[HSE06 on r²SCAN geometries] amorphous InGaZnO4 quenched at 270 K/ps, 24 Zn atoms, defect-free, quenched sample 4 (remark: such values missed their lab check; a learned potential made the glass): mean size of the quadrupole coupling C_Q of ⁶⁷Zn (over all) = 25.3 MHz, mean size of the quadrupole coupling C_Q of ⁶⁷Zn (over the 17 bonded to 4 O) = 25.0 MHz, mean size of the quadrupole coupling C_Q of ⁶⁷Zn (over the 5 bonded to 5 O) = 24.1 MHz